## Mo₂ReS₈W, 2D form
GFN1-xTB (tight binding) results
D(E) averaged from about 0.4 eV below to about 0.4 eV above EF: 0.251 states/eV per atom

## B₈CrMn (space group C2/m), (100) facet, 5.4 Å film
GGA-PBE results
theoretical band-gap energy: 0.0 eV